When rock-salt AlSb in Fm-3m is calculated with LDA, the density of states within about 0.2 eV of the Fermi level is 0.556 states/eV per atom and the mean Fermi velocity is 9.001 10⁵ m/s.
When Ag6InSi in P4/mmm (+1.5% biaxial strain in the (001) plane) is calculated with PBEsol, the density of states within about 0.2 eV of the Fermi level is 0.302 states/eV per atom, the energy relative to the unstrained cell is 1.849 meV/atom and the mean in-plane stress, positive in tension is 1.210 GPa.
When perovskite-type Mn<sub>4</sub>C (-3% (111) biaxial strain) is calculated with PBEsol (remark: doubtful), the density of states within about 0.2 eV of the Fermi level is 0.821 states/eV per atom, the spin polarisation near the Fermi level is 48.57 % and the largest spin moment on one atom is 2.853 μB.
When Mn2FePtNi4 in Pmm2 (+3% biaxial strain in the (010) plane) is calculated with PBE, the density of states within about 0.2 eV of the Fermi level is 1.080 states/eV per atom, the spin polarisation near the Fermi level is 10.65 % and the largest spin moment on one atom is 3.563 μB.
We ran PBEsol on a 2D sheet of SnCuBi<sub>4</sub>Te<sub>8</sub> and found that its density of states within about 0.2 eV of the Fermi level is 0.317 states/eV per atom.
When SnCd<sub>2</sub>S<sub>3</sub> in I4/mmm is calculated with r2SCAN (remark: doubtful), the density of states within about 0.2 eV of the Fermi level is 0.102 states/eV per atom.
We ran WC+SOC on columbium carbide in Fm-3m (at the lattice parameters of HfC) and found that its density of states within about 0.2 eV of the Fermi level is 0.425 states/eV per atom and its mean Fermi velocity is 7.172 10⁵ m/s.
We ran PBE on NbAsI in Cm (-4.5% uniaxial strain along [100], other dimensions held) and found that its density of states within about 0.2 eV of the Fermi level is 0.552 states/eV per atom, its energy relative to the unstrained cell is 17.36 meV/atom and its uniaxial stress, positive in tension is -4.943 GPa.